{"formula": "Co2YSiP", "sg": "I4mm, #107", "xc": "PBEsol", "density of states within about 0.4 eV of the Fermi energy [states/eV per atom]": 0.679, "spin polarization near E_F [%]": 8.44, "highest spin moment of any atom [μB]": 0.216}
{"formula": "WPd12In3 intermetallic", "sg": "P4/mmm, #123", "case": "neutral In-on-Pd antisite defect (site 1 of 5), 32-atom cell", "xc": "MS-B86bl", "density of states within about 0.4 eV of the Fermi energy [states/eV per atom]": 0.546}